Computed values

GGA-PBEsol run on ordered CuIn₀.₅Al₀.₅O₂ (R3̄m, No. 166), uniaxial strain ∥ [0001]: +1% finished: calculated energy band gap = 0.63 eV
GW (G0W0 from PBE) run on ordered GeS₀.₅Te₀.₅ (Cm, No. 8), -0.75% equibiaxial strain in (100) finished: calculated energy band gap = 0.48 eV
HSE run on ordered Sn₀.₅Si₀.₅SSe (P2/m, No. 10) finished: calculated energy band gap = 1.25 eV
rSCAN run on Au₂In₃Bi (R3m, No. 160) finished: calculated energy band gap = 0.00 eV
rSCAN run on cubic perovskite KCdF₃ finished: calculated energy band gap = 3.77 eV
GGA-PBE run on LuTaO4 (P-4m2) finished: calculated energy band gap = 2.08 eV
PBEsol0 run on Li₈O₃S (P4̄2m, No. 111) finished: calculated energy band gap = 4.34 eV
HSE run on TiSiC₂ (P3m1, No. 156), +1% equibiaxial strain in (0001) finished: calculated energy band gap = 1.96 eV
GGA-PBE run on InGa6AlN8 (P-42m), +2.4% biaxial strain in the (001) plane finished: calculated energy band gap = 1.22 eV
GGA-PBE run on ordered Ge₀.₂₅Si₀.₇₅O₂ (C2/m, No. 12), ε = +2% along [001], all other strain components zero finished: calculated energy band gap = 3.55 eV
HSEsol run on InSbSTe2 (R3m) finished: calculated energy band gap = 0.00 eV
HSE06@PBE run on In₂GaP₃ (P3m1, No. 156), -1% equibiaxial strain in (0001) finished: calculated energy band gap = 1.18 eV